Simulation summary

| compound | symmetry | case | method | highest spin magnetic moment among all atomic sites [μ_B] |
|---|---|---|---|---|
| CuSrLiF6 | P312, #149 | - | v2-sregTM | 1.156 |
| UV2O6 | P-31m | (11-20) surface, 4.9 Å film | DFT-PBEsol | 0.389 |